DFT results

ZrOSe (space group P2₁3) by SevenNet-0 (machine-learned potential) -> V/N 17.1 Å³ per atom
tungsten aluminum nitride (WAlN₂) (space group P3m1) by vdW-DF-C09 -> calculated band gap Eg 0.00 eV